crystal  space group  case  method  specific surface energy [J/m^2]
(010)-oriented orthorhombic TaW surface  Cmmm, #65  thickness t = 9.2 Å  EAM (force field)  2.3
(110)-oriented zinc-blende SZn surface  F4̄3m, #216  thickness t = 13.3 Å  Stillinger-Weber (force field)  1.2